{"formula": "cubic UCo₂", "sg": "Fd3̄m", "xc": "optPBE-vdW", "remark": "doubtful: it includes the strain energy of another functional's geometry", "formation enthalpy [eV per atom]": -0.25}
{"formula": "orthorhombic HfZr₄In", "sg": "Cmmm", "xc": "rev-vdW-DF2", "formation enthalpy [eV per atom]": -0.13}
{"formula": "orthorhombic CoPtNiSi₃", "sg": "Pmm2", "xc": "LDA", "remark": "doubtful: it includes the strain energy of another functional's geometry", "formation enthalpy [eV per atom]": -0.43}
{"formula": "trigonal SrFe₂S₆", "sg": "P3̄1m", "xc": "GGA-PBEsol", "formation enthalpy [eV per atom]": -0.60}
{"formula": "monoclinic CdMnTe₂", "sg": "Cm", "xc": "MACE-MPA-0+D3(BJ) (machine-learned potential)", "formation enthalpy [eV per atom]": -0.21}
{"formula": "rhombohedral Co₂IrAl₄", "sg": "R3̄m", "xc": "RPA@r2SCAN", "formation enthalpy [eV per atom]": -0.53}
{"formula": "tetragonal AgCd₂InSe₄", "sg": "I4̄2m", "xc": "r²SCAN", "formation enthalpy [eV per atom]": -0.64}
{"formula": "ZnMnO3", "sg": "Cmcm", "xc": "vdW-DF2", "remark": "doubtful: it includes the strain energy of another functional's geometry", "formation enthalpy [eV per atom]": -1.65}